crystal & symmetry & method & result \\
\hline
TaNi6Cd & P4/mmm & LAK & volume 13 Å³ per atom \\
ScTi5Fe4Cu2 & I4/mmm & MACE-MPA-0 (machine-learned potential) & energy of formation -0.2 eV per atom \\
CsHg4Bi3 & P4/mmm & PET-OMat-S (machine-learned potential) & volume 35 Å³ per atom \\
Co7Ag & P-6m2 & EAM (force field) & bulk modulus 171 GPa \\